{"compound": "Cs2KScI6", "space_group": "Fm-3m", "method": "r2SCAN+rVV10", "highest hole effective mass in any crystal direction [m0]": 1.51, "vertical energy spacing from the valence band edge to the next band below [eV]": 0.00, "minimum energy separation to the next conduction band for states near the CBM [eV]": 0.00, "smallest energy separation to the next band among states near the valence band maximum [eV]": 0.00, "energy separation between the CBM and the opposite-spin conduction band edge [eV]": 0.00, "splitting between the spin-up and spin-down valence band maxima [eV]": 0.00}
{"compound": "Ca2GaSbO6", "space_group": "P21/c", "method": "r2SCAN", "highest hole effective mass in any crystal direction [m0]": 3.24, "vertical energy spacing from the valence band edge to the next band below [eV]": 0.00, "minimum energy separation to the next conduction band for states near the CBM [eV]": 2.30, "smallest energy separation to the next band among states near the valence band maximum [eV]": 0.00, "energy separation between the CBM and the opposite-spin conduction band edge [eV]": 0.00, "splitting between the spin-up and spin-down valence band maxima [eV]": 0.00}
{"compound": "Ca3MgSi2", "space_group": "P21/m", "method": "r2SCAN+rVV10", "highest hole effective mass in any crystal direction [m0]": 1.02, "vertical energy spacing from the valence band edge to the next band below [eV]": 0.31, "minimum energy separation to the next conduction band for states near the CBM [eV]": 0.88, "smallest energy separation to the next band among states near the valence band maximum [eV]": 0.12, "averaged effective mass of the heavier carrier type (electron or hole) [m0]": 0.44, "contrast between the preferred directions of electrons and holes": 47.6}
{"compound": "Ba3Mn2Cd4Sb6", "space_group": "I4/mmm", "method": "r2SCAN+rVV10", "highest hole effective mass in any crystal direction [m0]": 1.82, "vertical energy spacing from the valence band edge to the next band below [eV]": 0.30, "minimum energy separation to the next conduction band for states near the CBM [eV]": 0.08, "smallest energy separation to the next band among states near the valence band maximum [eV]": 0.14, "energy separation between the CBM and the opposite-spin conduction band edge [eV]": 0.00, "splitting between the spin-up and spin-down valence band maxima [eV]": 0.00}